Calculations on an O atom (neighbours Ga at 1.88 Å (which has 4 O), Ga at 1.90 Å (4 O), In at 2.07 Å (4 O); 2.77 Å from the defect) at an O vacancy (charge +1; the missing O was bonded to 3 In; nearest metals In at 2.0 Å, In at 2.2 Å, In at 2.3 Å, Ga at 3.3 Å and Ga at 3.7 Å) in low-density amorphous InGaZnO4 (4.75 g/cm³) with LAK on r2SCAN geometries (remark: a learned potential made the glass; this form is never the stable one in HSE06) yield a local s spin magnetization inside the PAW sphere of 0.011 electrons and a p component of the local spin magnetization in the PAW sphere of 0.058 electrons.
With r2SCAN on r2SCAN+rVV10 geometries, we obtain for a Si atom (bonded to 3 C and N) of intact adsorbed SiMe3(NEt2) on dried a-SiO2 with strained, exposed Si atoms and 1.4 free OH groups per nm² (adsorbed at a surface density of 0.69 × 10¹⁴ per cm²) (remark: one small patch, and a learned potential made the glass; the surface is metastable, as it has a lower form) a net Bader charge of the silicon atom in the ground state of 2.81 e, a Bader charge of Si with the core hole (hole charge included) of 1.96 e and a gain in QTAIM electron population of the adsorbate due to the core hole (exaggerates the charge transfer) of 0.09.